Relaxed structures from a DFT study of interstitial Pt in Al2O3 (R-3c)

They can include metastable forms and reference structures, such as a clean host or a free molecule. Learned potentials proposed many of the starting structures, and made any amorphous part.

A periodic cell (Al76O114Pt, charge +3, net moment 1 μB), relaxed in HSE06:
191
Lattice="4.7596 10.9917 -4.3321 7.1393 -9.6178 -4.3321 -11.8989 -1.374 -4.3321" pbc="T T T"
Al 0.025 -0.02 -11.047
Al 0.002 -2.759 -10.579
Al 2.382 1.382 -10.589
Al -2.38 1.37 -10.377
O 4.019 -1.261 -9.757
O 1.462 0.004 -9.753
O 4.037 1.267 -9.758
O 1.655 2.865 -9.759
O -0.924 4.13 -9.757
O -3.113 5.386 -9.758
O -3.105 -5.393 -9.743
O -0.922 -4.126 -9.737
O -3.105 -2.871 -9.74
O 1.649 -2.858 -9.747
O -0.715 -1.27 -9.739
O -3.314 -0.016 -9.707
O 6.184 -0.034 -9.734
O -0.711 1.261 -9.715
O -3.116 2.873 -9.718
O 8.661 1.194 -9.607
Al -4.75 -5.485 -8.902
Al 0 -5.487 -8.905
Al -2.369 -1.404 -8.903
Al 2.382 -1.375 -8.912
Al 7.119 -1.393 -8.885
Al 4.739 2.747 -8.897
Al -4.789 2.752 -8.91
Al 0.021 2.772 -8.916
Al -2.382 6.874 -8.915
Al -4.728 -8.204 -8.391
Al -2.378 -4.126 -8.414
Al 2.374 -4.105 -8.434
Al 9.514 -0.075 -8.365
Al -4.78 -0.024 -8.413
Al 0.029 -0.004 -8.418
Al 4.748 0 -8.421
Al 2.386 4.127 -8.423
Al -2.391 4.152 -8.426
Al -4.759 8.235 -8.424
O -3.861 -9.621 -7.599
O -1.661 -8.356 -7.588
O 0.703 -6.751 -7.583
O -4.023 -6.745 -7.583
O -6.213 -5.507 -7.599
O -1.459 -5.492 -7.574
O 3.335 -5.494 -7.583
O -4.03 -4.234 -7.579
O 0.736 -4.239 -7.57
O 5.496 -4.201 -7.595
O -6.413 -2.637 -7.582
O -1.647 -2.638 -7.571
O 3.11 -2.633 -7.584
O 7.871 -2.635 -7.578
O -3.835 -1.382 -7.572
O 0.928 -1.373 -7.574
O 5.683 -1.364 -7.58
O 10.45 -1.4 -7.568
O -6.415 -0.117 -7.569
O -1.643 -0.125 -7.611
O 3.108 -0.113 -7.588
O 7.863 -0.122 -7.553
O -4.049 1.487 -7.613
O 0.743 1.495 -7.586
O 5.488 1.49 -7.592
O -6.221 2.744 -7.576
O 3.3 2.748 -7.583
O -1.446 2.764 -7.621
O -4.044 4.018 -7.589
O 0.733 4.018 -7.59
O 5.462 4.011 -7.573
O -6.409 5.606 -7.581
O -1.655 5.619 -7.588
O 3.107 5.604 -7.577
O -3.837 6.874 -7.592
O 0.923 6.878 -7.577
O -6.417 8.129 -7.592
O -1.655 8.141 -7.586
O -4.044 9.734 -7.587
O -6.384 -8.367 -7.531
O 10.231 1.428 -7.49
O 8.024 2.779 -7.501
Al -2.38 1.378 -6.951
Al -0.006 5.505 -6.753
Al -2.376 -6.866 -6.734
Al -7.137 -6.849 -6.727
Al 2.284 -6.766 -6.742
Al -4.764 -2.756 -6.743
Al 9.519 -2.763 -6.725
Al 0.009 -2.746 -6.743
Al 4.757 -2.699 -6.745
Al -7.142 1.366 -6.74
Al 2.391 1.373 -6.748
Al 7.105 1.353 -6.707
Al -4.761 5.507 -6.75
Al 4.751 5.501 -6.728
Al -2.417 9.599 -6.744
Al -4.755 -5.488 -6.254
Al -0.039 -5.474 -6.251
Al 4.797 -5.355 -6.283
Al -7.143 -1.378 -6.262
Al -2.382 -1.394 -6.27
Al 2.389 -1.379 -6.269
Al -9.482 2.767 -6.252
Al -4.784 2.768 -6.281
Al 0.034 2.769 -6.289
Al 2.382 6.821 -6.251
Al -2.38 6.885 -6.271
Al 7.13 6.868 -6.253
Al 2.258 -9.673 -6.216
Al 7.145 -1.383 -6.243
Al 4.749 2.749 -6.248
O -3.135 0.124 -5.466
O -0.884 1.343 -5.495
O -3.091 2.693 -5.506
O 6.412 -8.228 -5.393
O 1.677 -8.108 -5.413
O -0.919 -6.867 -5.413
O 3.9 -6.814 -5.417
O -3.106 -5.607 -5.414
O 1.653 -5.604 -5.41
O 6.418 -5.643 -5.438
O -5.489 -4.009 -5.417
O -0.735 -3.997 -5.41
O 4.024 -3.984 -5.417
O -8.06 -2.752 -5.423
O 6.217 -2.756 -5.419
O -3.306 -2.737 -5.398
O 1.452 -2.741 -5.412
O -10.222 -1.493 -5.413
O -5.496 -1.499 -5.413
O -0.739 -1.467 -5.399
O 4.033 -1.482 -5.419
O -7.858 0.112 -5.409
O 1.678 0.111 -5.423
O 6.406 0.104 -5.406
O -10.45 1.365 -5.425
O -5.658 1.378 -5.398
O 3.839 1.374 -5.414
O -7.855 2.632 -5.41
O 1.651 2.632 -5.405
O 6.397 2.627 -5.41
O -5.482 4.237 -5.404
O -0.724 4.244 -5.443
O 4.031 4.235 -5.408
O -3.31 5.522 -5.428
O 1.457 5.485 -5.417
O 6.212 5.495 -5.422
O -0.731 6.757 -5.419
O 4.03 6.755 -5.412
O 1.644 8.323 -5.402
O 6.403 8.361 -5.426
O 3.804 9.616 -5.414
Al -2.389 -4.126 -4.572
Al 2.38 -4.103 -4.565
Al -9.506 -0.004 -4.567
Al -4.791 -0.04 -4.606
Al 0.068 -0.012 -4.625
Al 4.754 -0.005 -4.574
Al 2.392 4.122 -4.575
Al -2.375 4.197 -4.631
Al 4.766 8.227 -4.563
Al -2.358 1.429 -4.503
Al 4.737 -8.298 -4.162
Al -4.769 -2.759 -4.095
Al 0 -2.767 -4.099
Al 4.769 -2.744 -4.092
Al -7.152 1.378 -4.097
Al 2.4 1.375 -4.099
Al 0.02 5.515 -4.112
Al 4.757 5.497 -4.084
Al 2.312 -6.857 -4.04
O -1.522 2.928 -3.389
O 3.119 -5.403 -3.265
O 0.928 -4.129 -3.252
O 3.115 -2.873 -3.254
O 0.727 -1.266 -3.255
O 3.299 -0.003 -3.251
O 0.703 1.238 -3.251
O -4.032 1.358 -3.271
O 0.955 4.156 -3.263
O -1.644 -2.885 -3.248
O -4.038 -1.226 -3.227
O -1.521 -0.056 -3.248
O -6.208 0.009 -3.24
O 3.103 2.855 -3.238
O 3.12 5.383 -3.24
Al -2.417 -1.515 -2.381
Al 2.419 -1.396 -2.413
Al 0.122 2.803 -2.449
Pt -2.38 1.374 -2.166
Al 0.096 -0.103 -1.922

A periodic cell (Al76O114Pt, charge +4), relaxed in HSE06:
191
Lattice="4.7596 10.9917 -4.3321 7.1393 -9.6178 -4.3321 -11.8989 -1.374 -4.3321" pbc="T T T"
Al 0.027 -0.021 -11.047
Al 0.005 -2.76 -10.578
Al 2.384 1.385 -10.583
Al -2.38 1.374 -10.351
O -3.104 -2.867 -9.753
O 4.026 -1.258 -9.757
O 1.463 0.005 -9.754
O 4.042 1.269 -9.763
O 1.655 2.867 -9.753
O -3.116 5.387 -9.754
O -3.104 -5.392 -9.743
O -0.922 -4.125 -9.737
O 1.649 -2.856 -9.747
O -0.716 -1.269 -9.746
O -3.313 -0.017 -9.712
O 6.197 -0.022 -9.741
O -0.709 1.261 -9.712
O -3.117 2.877 -9.712
O -0.923 4.136 -9.746
Al -4.745 -5.474 -8.895
Al 0 -5.485 -8.906
Al -2.368 -1.406 -8.91
Al 2.386 -1.372 -8.915
Al 7.121 -1.387 -8.892
Al 4.734 2.749 -8.895
Al -4.793 2.754 -8.91
Al 0.022 2.774 -8.91
Al -2.385 6.874 -8.915
Al -4.705 -8.18 -8.357
Al -2.375 -4.127 -8.414
Al 2.368 -4.099 -8.433
Al 9.547 -0.079 -8.357
Al -4.781 -0.026 -8.419
Al 0.033 -0.006 -8.419
Al 4.75 0.005 -8.423
Al 2.381 4.128 -8.414
Al -2.391 4.153 -8.419
Al -4.759 8.233 -8.423
O -3.865 -9.621 -7.6
O -1.662 -8.356 -7.585
O 0.7 -6.751 -7.587
O -4.011 -6.73 -7.571
O -6.21 -5.503 -7.598
O -1.456 -5.49 -7.572
O 3.347 -5.503 -7.573
O -4.029 -4.23 -7.582
O 0.74 -4.24 -7.566
O 5.497 -4.244 -7.588
O -6.414 -2.638 -7.591
O -1.644 -2.639 -7.575
O 3.117 -2.636 -7.586
O 7.873 -2.627 -7.585
O -3.836 -1.388 -7.582
O 0.931 -1.374 -7.575
O 5.692 -1.363 -7.586
O 10.456 -1.405 -7.571
O -6.415 -0.119 -7.575
O -1.642 -0.129 -7.616
O 3.112 -0.113 -7.591
O 7.88 -0.087 -7.6
O -4.05 1.487 -7.616
O 0.741 1.494 -7.582
O 5.491 1.495 -7.598
O -6.223 2.743 -7.575
O 3.298 2.748 -7.582
O -1.447 2.764 -7.616
O -4.044 4.016 -7.582
O 0.728 4.018 -7.575
O 5.454 4.013 -7.571
O -6.409 5.604 -7.582
O -1.655 5.615 -7.575
O 3.103 5.606 -7.572
O -3.837 6.873 -7.591
O 0.922 6.883 -7.566
O -6.42 8.129 -7.598
O -1.655 8.14 -7.586
O -4.046 9.733 -7.586
O -6.36 -8.347 -7.507
O 10.23 1.437 -7.507
O 8.028 2.787 -7.507
Al -2.38 1.374 -6.977
Al -4.768 -2.758 -6.751
Al 2.393 1.372 -6.751
Al -4.764 5.508 -6.751
Al -2.367 -6.861 -6.724
Al -7.135 -6.836 -6.714
Al 2.267 -6.754 -6.746
Al 9.52 -2.763 -6.724
Al 0.012 -2.746 -6.746
Al 4.761 -2.698 -6.747
Al -7.143 1.362 -6.746
Al 7.108 1.361 -6.715
Al -0.008 5.505 -6.746
Al 4.746 5.503 -6.724
Al -2.424 9.594 -6.747
Al 2.223 -9.658 -6.25
Al 4.804 -5.34 -6.25
Al -7.152 -1.383 -6.272
Al -2.384 -1.408 -6.282
Al 2.394 -1.381 -6.272
Al 7.147 -1.383 -6.251
Al -4.787 2.768 -6.282
Al 0.031 2.761 -6.282
Al -2.381 6.885 -6.272
Al 7.128 6.867 -6.251
Al -4.751 -5.486 -6.246
Al -0.042 -5.469 -6.249
Al 4.747 2.75 -6.246
Al -9.475 2.771 -6.249
Al 2.378 6.82 -6.249
O -3.16 0.103 -5.489
O -0.889 1.334 -5.489
O -3.091 2.685 -5.489
O 3.948 -9.652 -5.402
O 6.385 -8.243 -5.402
O 1.68 -8.097 -5.424
O -0.918 -6.863 -5.411
O 3.946 -6.837 -5.402
O -3.106 -5.606 -5.405
O 1.664 -5.606 -5.408
O 6.427 -5.65 -5.423
O -5.491 -4.013 -5.415
O -0.733 -3.995 -5.41
O 4.022 -3.982 -5.409
O -8.063 -2.754 -5.425
O 6.217 -2.761 -5.43
O -3.309 -2.741 -5.399
O 1.452 -2.739 -5.412
O -10.219 -1.493 -5.409
O -5.508 -1.514 -5.426
O -0.745 -1.463 -5.397
O 4.037 -1.484 -5.425
O -7.857 0.112 -5.412
O 1.685 0.109 -5.426
O 6.412 0.104 -5.422
O -10.446 1.361 -5.408
O -5.654 1.377 -5.397
O 3.841 1.374 -5.415
O -7.853 2.633 -5.41
O 1.649 2.627 -5.399
O 6.399 2.628 -5.414
O -5.479 4.236 -5.399
O -0.74 4.208 -5.397
O 4.028 4.235 -5.405
O -3.317 5.527 -5.426
O 1.447 5.484 -5.41
O 6.208 5.496 -5.421
O -0.734 6.749 -5.412
O 4.022 6.758 -5.411
O 1.643 8.366 -5.408
O 6.399 8.362 -5.43
O 3.793 9.625 -5.423
Al -2.389 -4.128 -4.574
Al 2.378 -4.099 -4.56
Al -4.814 -0.064 -4.639
Al -9.498 -0.009 -4.56
Al 0.083 -0.016 -4.639
Al 4.758 -0.007 -4.583
Al 2.389 4.117 -4.574
Al -2.408 4.201 -4.639
Al 4.771 8.221 -4.563
Al -2.38 1.374 -4.535
Al 4.76 -8.244 -4.129
Al -4.774 -2.77 -4.101
Al 0.002 -2.771 -4.105
Al 4.768 -2.742 -4.091
Al -7.16 1.383 -4.105
Al 2.406 1.372 -4.101
Al 0.018 5.509 -4.105
Al 4.753 5.494 -4.082
Al 2.297 -6.854 -4.025
O 3.125 -5.407 -3.267
O 0.928 -4.131 -3.252
O -1.642 -2.888 -3.255
O 3.113 -2.875 -3.254
O 0.715 -1.264 -3.256
O -6.212 0.013 -3.256
O -1.566 -0.033 -3.263
O 3.297 -0.007 -3.254
O -4.005 1.373 -3.263
O -1.568 2.782 -3.263
O 0.943 4.144 -3.255
O -4.047 -1.22 -3.241
O 0.7 1.227 -3.241
O 3.097 2.853 -3.234
O 3.113 5.38 -3.24
Al -2.424 -1.53 -2.414
Al 2.422 -1.401 -2.415
Al 0.157 2.788 -2.414
Pt -2.38 1.374 -2.166
Al 0.113 -0.116 -1.918

A periodic cell (Al76O114Pt, charge +3, net moment 1 μB), relaxed in HSE06:
191
Lattice="4.7596 10.9917 -4.3321 7.1393 -9.6178 -4.3321 -11.8989 -1.374 -4.3321" pbc="T T T"
Al 0.025 -0.021 -11.048
Al 0.002 -2.76 -10.579
Al 2.382 1.382 -10.589
Al -2.38 1.37 -10.378
O 4.019 -1.261 -9.757
O 1.462 0.003 -9.753
O 4.037 1.267 -9.759
O 1.655 2.865 -9.76
O -0.924 4.13 -9.757
O -3.113 5.386 -9.758
O -3.105 -5.393 -9.744
O -0.923 -4.126 -9.737
O -3.105 -2.871 -9.741
O 1.649 -2.859 -9.748
O -0.715 -1.271 -9.739
O -3.314 -0.016 -9.708
O 6.184 -0.034 -9.734
O -0.711 1.261 -9.716
O -3.116 2.873 -9.718
O 8.661 1.194 -9.607
Al -4.75 -5.485 -8.902
Al 0 -5.488 -8.905
Al -2.369 -1.404 -8.903
Al 2.382 -1.375 -8.913
Al 7.119 -1.393 -8.885
Al 4.739 2.747 -8.898
Al -4.789 2.752 -8.911
Al 0.021 2.771 -8.916
Al -2.382 6.874 -8.915
Al -4.728 -8.204 -8.391
Al -2.378 -4.126 -8.414
Al 2.373 -4.105 -8.434
Al 9.514 -0.075 -8.366
Al -4.78 -0.024 -8.413
Al 0.029 -0.004 -8.419
Al 4.747 -0.001 -8.422
Al 2.385 4.126 -8.423
Al -2.391 4.151 -8.426
Al -4.759 8.235 -8.424
O -3.861 -9.622 -7.599
O -1.661 -8.356 -7.588
O 0.703 -6.751 -7.584
O -4.023 -6.746 -7.584
O -6.213 -5.507 -7.599
O -1.459 -5.492 -7.574
O 3.335 -5.494 -7.583
O -4.03 -4.235 -7.579
O 0.736 -4.239 -7.57
O 5.495 -4.202 -7.595
O -6.413 -2.637 -7.583
O -1.647 -2.638 -7.571
O 3.11 -2.633 -7.585
O 7.871 -2.635 -7.578
O -3.835 -1.382 -7.572
O 0.927 -1.373 -7.575
O 5.683 -1.364 -7.58
O 10.449 -1.4 -7.569
O -6.415 -0.117 -7.57
O -1.643 -0.125 -7.611
O 3.108 -0.113 -7.589
O 7.863 -0.122 -7.554
O -4.049 1.486 -7.614
O 0.743 1.495 -7.587
O 5.488 1.49 -7.592
O -6.222 2.744 -7.576
O 3.3 2.748 -7.583
O -1.446 2.764 -7.622
O -4.044 4.018 -7.59
O 0.733 4.017 -7.591
O 5.462 4.011 -7.573
O -6.409 5.606 -7.582
O -1.655 5.619 -7.589
O 3.106 5.604 -7.578
O -3.837 6.874 -7.592
O 0.923 6.878 -7.578
O -6.417 8.129 -7.593
O -1.655 8.14 -7.586
O -4.044 9.733 -7.587
O -6.384 -8.368 -7.531
O 10.23 1.428 -7.491
O 8.024 2.778 -7.502
Al -2.38 1.378 -6.952
Al -4.762 5.507 -6.75
Al -0.006 5.505 -6.754
Al -2.376 -6.866 -6.734
Al -7.137 -6.85 -6.727
Al 2.284 -6.767 -6.743
Al -4.764 -2.756 -6.743
Al 9.519 -2.763 -6.726
Al 0.009 -2.747 -6.744
Al 4.757 -2.7 -6.746
Al -7.142 1.366 -6.74
Al 2.391 1.373 -6.749
Al 7.105 1.353 -6.708
Al 4.751 5.501 -6.728
Al -2.417 9.599 -6.744
Al -4.755 -5.488 -6.254
Al -0.039 -5.474 -6.251
Al 4.797 -5.355 -6.284
Al -7.143 -1.378 -6.263
Al -2.382 -1.394 -6.27
Al 2.388 -1.379 -6.269
Al -9.482 2.766 -6.253
Al -4.785 2.768 -6.282
Al 0.034 2.768 -6.29
Al 2.382 6.821 -6.252
Al -2.38 6.884 -6.272
Al 7.13 6.868 -6.254
Al 2.258 -9.673 -6.216
Al 7.145 -1.383 -6.244
Al 4.748 2.749 -6.248
O -3.135 0.123 -5.466
O -0.885 1.343 -5.496
O -3.091 2.693 -5.507
O 6.411 -8.228 -5.394
O 1.677 -8.108 -5.414
O -0.919 -6.867 -5.414
O 3.9 -6.814 -5.417
O -3.107 -5.607 -5.415
O 1.653 -5.604 -5.41
O 6.417 -5.644 -5.438
O -5.489 -4.01 -5.418
O -0.735 -3.997 -5.41
O 4.024 -3.985 -5.417
O -8.06 -2.752 -5.423
O 6.216 -2.756 -5.42
O -3.306 -2.737 -5.398
O 1.452 -2.741 -5.413
O -10.222 -1.493 -5.414
O -5.496 -1.499 -5.413
O -0.739 -1.467 -5.4
O 4.033 -1.482 -5.42
O -7.858 0.112 -5.409
O 1.678 0.11 -5.424
O 6.406 0.104 -5.407
O -10.45 1.365 -5.425
O -5.658 1.378 -5.398
O 3.839 1.374 -5.414
O -7.855 2.632 -5.41
O 1.651 2.632 -5.405
O 6.397 2.627 -5.411
O -5.482 4.236 -5.405
O -0.724 4.244 -5.444
O 4.031 4.235 -5.409
O -3.31 5.521 -5.429
O 1.456 5.485 -5.417
O 6.212 5.494 -5.422
O -0.732 6.757 -5.419
O 4.029 6.755 -5.412
O 1.644 8.323 -5.402
O 6.403 8.36 -5.427
O 3.804 9.616 -5.414
Al -2.39 -4.126 -4.573
Al 2.379 -4.103 -4.566
Al -9.506 -0.004 -4.568
Al -4.791 -0.04 -4.606
Al 0.068 -0.013 -4.625
Al 4.754 -0.005 -4.574
Al 2.392 4.122 -4.575
Al -2.375 4.196 -4.632
Al 4.766 8.226 -4.563
Al -2.358 1.429 -4.503
Al 4.737 -8.299 -4.162
Al -4.769 -2.759 -4.095
Al 0 -2.767 -4.099
Al 4.769 -2.744 -4.092
Al -7.152 1.378 -4.097
Al 2.4 1.375 -4.1
Al 0.02 5.515 -4.112
Al 4.757 5.497 -4.085
Al 2.312 -6.858 -4.04
O -1.522 2.928 -3.39
O 3.119 -5.403 -3.265
O 0.928 -4.129 -3.252
O 3.114 -2.873 -3.255
O 0.727 -1.266 -3.255
O 3.299 -0.003 -3.251
O 0.702 1.238 -3.251
O -4.032 1.358 -3.271
O 0.955 4.156 -3.263
O -1.645 -2.886 -3.248
O -4.038 -1.227 -3.227
O -1.521 -0.056 -3.248
O -6.209 0.009 -3.24
O 3.102 2.855 -3.239
O 3.12 5.382 -3.24
Al -2.418 -1.515 -2.381
Al 2.419 -1.396 -2.414
Al 0.122 2.803 -2.449
Pt -2.38 1.374 -2.166
Al 0.096 -0.104 -1.923

A periodic cell (Al76O114Pt, charge +3, net moment 1 μB), relaxed in HSE06:
191
Lattice="4.7596 10.9917 -4.3321 7.1393 -9.6178 -4.3321 -11.8989 -1.374 -4.3321" pbc="T T T"
Al 0.03 0.007 -11.077
Al 0.02 -2.769 -10.58
Al -2.37 1.403 -10.592
Al 2.388 1.374 -10.583
O -3.118 -2.873 -9.777
O -0.711 -1.26 -9.78
O -3.314 0.015 -9.788
O 6.242 -0.003 -9.766
O -0.716 1.27 -9.756
O 4.044 1.263 -9.751
O -3.104 2.868 -9.754
O -0.922 4.126 -9.757
O -3.108 5.383 -9.758
O -3.115 -5.385 -9.738
O -0.927 -4.127 -9.737
O 1.653 -2.857 -9.738
O 4.039 -1.257 -9.746
O 1.464 -0.001 -9.743
O 1.654 2.85 -9.742
Al -2.38 -1.371 -9.118
Al -4.77 -5.501 -8.912
Al 0 -5.497 -8.908
Al 2.389 -1.377 -8.909
Al 7.114 -1.392 -8.882
Al 4.76 2.749 -8.898
Al -4.758 2.757 -8.919
Al -0.002 2.756 -8.915
Al -2.416 6.854 -8.912
Al -4.795 0.022 -8.455
Al -4.749 -8.239 -8.418
Al -2.381 -4.142 -8.436
Al 2.38 -4.124 -8.432
Al 0.025 0.018 -8.448
Al 4.75 0.003 -8.421
Al -2.38 4.136 -8.439
Al 2.378 4.068 -8.414
Al -4.75 8.249 -8.414
Al 9.519 -0.004 -8.212
O -3.877 -1.404 -7.66
O -1.67 -0.053 -7.673
O -3.83 -9.617 -7.587
O -6.404 -8.355 -7.592
O -1.654 -8.353 -7.572
O -4.029 -6.751 -7.583
O 0.727 -6.759 -7.579
O -6.212 -5.488 -7.586
O -1.457 -5.486 -7.56
O 3.305 -5.499 -7.593
O -4.022 -4.215 -7.566
O 0.733 -4.249 -7.578
O 5.485 -4.224 -7.588
O -6.441 -2.636 -7.591
O -1.626 -2.624 -7.632
O 3.095 -2.637 -7.579
O 7.855 -2.644 -7.574
O 0.897 -1.371 -7.564
O 5.675 -1.373 -7.587
O -6.413 -0.112 -7.569
O 3.101 -0.117 -7.584
O -4.039 1.5 -7.609
O 0.722 1.486 -7.569
O 5.486 1.483 -7.591
O 10.257 1.499 -7.552
O 3.305 2.731 -7.575
O -6.22 2.752 -7.583
O -1.449 2.775 -7.594
O 8.066 2.753 -7.592
O -4.029 4.018 -7.588
O 0.732 4.008 -7.578
O 5.491 3.999 -7.58
O -6.406 5.604 -7.575
O -1.646 5.62 -7.595
O 3.114 5.572 -7.566
O -3.839 6.87 -7.587
O 0.955 6.869 -7.581
O -6.396 8.126 -7.578
O -1.676 8.131 -7.579
O -4.026 9.735 -7.576
O 10.454 -1.389 -7.542
O 7.85 -0.115 -7.55
Al -7.133 -6.867 -6.751
Al -4.829 -2.759 -6.791
Al 0.03 -2.789 -6.771
Al -2.387 1.45 -6.799
Al -2.381 -6.873 -6.736
Al 2.377 -6.855 -6.742
Al 9.509 -2.777 -6.738
Al 4.751 -2.749 -6.747
Al -2.402 -1.318 -6.669
Al -7.146 1.386 -6.74
Al 2.382 1.37 -6.739
Al 7.119 1.395 -6.75
Al -4.753 5.501 -6.743
Al -0.009 5.484 -6.734
Al 4.778 5.463 -6.716
Al -2.39 9.62 -6.729
Al -4.762 -5.511 -6.271
Al 0.003 -5.511 -6.256
Al 4.761 -5.493 -6.262
Al -7.158 -1.365 -6.263
Al 2.39 -1.376 -6.268
Al 7.109 -1.381 -6.253
Al 4.753 2.743 -6.254
Al -4.778 2.781 -6.281
Al 0.009 2.76 -6.264
Al -2.382 6.874 -6.258
Al 7.146 6.858 -6.257
Al 2.35 -9.577 -6.226
Al -9.526 2.745 -6.247
Al 2.387 6.794 -6.199
O -3.237 0.182 -5.556
O 4.006 -9.741 -5.365
O 6.401 -8.151 -5.432
O 1.646 -8.117 -5.419
O -0.925 -6.867 -5.405
O 3.836 -6.88 -5.437
O -3.118 -5.635 -5.415
O 1.652 -5.606 -5.418
O 6.408 -5.615 -5.415
O -5.486 -4.008 -5.423
O -0.725 -3.978 -5.391
O 4.034 -4.013 -5.425
O -3.24 -2.803 -5.413
O -8.056 -2.749 -5.419
O 1.444 -2.745 -5.406
O 6.21 -2.748 -5.41
O -10.218 -1.486 -5.407
O -5.462 -1.505 -5.417
O 4.026 -1.491 -5.421
O -0.73 -1.391 -5.44
O -7.859 0.116 -5.404
O 1.676 0.113 -5.419
O 6.396 0.118 -5.419
O -10.446 1.365 -5.412
O -5.713 1.418 -5.429
O -0.955 1.375 -5.416
O 3.839 1.374 -5.41
O -7.884 2.642 -5.404
O 1.646 2.624 -5.403
O 6.405 2.639 -5.423
O -3.114 2.672 -5.431
O -5.491 4.245 -5.417
O -0.732 4.236 -5.419
O 4.028 4.226 -5.409
O -3.306 5.512 -5.422
O 1.449 5.469 -5.403
O 6.22 5.492 -5.415
O 4.038 6.744 -5.388
O -0.722 6.757 -5.428
O 6.412 8.356 -5.428
O 1.669 8.297 -5.324
O 3.876 9.647 -5.337
Al 4.761 -8.224 -4.562
Al 2.412 -4.148 -4.579
Al -9.509 0.006 -4.56
Al 4.75 -0.006 -4.583
Al -4.88 0.062 -4.617
Al 0.095 0.099 -4.576
Al 2.38 4.107 -4.558
Al -2.378 4.175 -4.583
Al -2.346 -4.265 -4.547
Al 4.794 8.222 -4.543
Pt -2.38 -1.374 -4.333
Al 2.38 -6.869 -4.089
Al -4.854 -2.847 -4.089
Al 4.749 -2.754 -4.105
Al -7.172 1.4 -4.086
Al 2.416 1.389 -4.085
Al -2.414 1.517 -4.119
Al 0.002 5.488 -4.082
Al 4.757 5.487 -4.079
Al 0.12 -2.81 -4.048
O 3.125 -5.39 -3.261
O 3.099 -2.864 -3.262
O -6.204 -0.003 -3.259
O -1.52 0.055 -3.252
O -4.035 1.23 -3.274
O -1.642 2.887 -3.25
O 0.953 -4.166 -3.236
O -4.03 -1.357 -3.226
O 0.702 -1.243 -3.248
O 3.296 0.001 -3.246
O 0.726 1.26 -3.242
O 3.108 2.861 -3.239
O 0.922 4.118 -3.241
O 3.104 5.376 -3.244
O -1.523 -2.93 -3.109
Al 2.398 -1.384 -2.403
Al 0.002 2.763 -2.394
Al -2.357 -1.43 -1.996
Al 0.07 0.011 -1.874
